DFT results

[HSE] corundum-type In₂O₃ (11-20) surface, 8.3 Å thick film: surface energy = 1.4 J/m2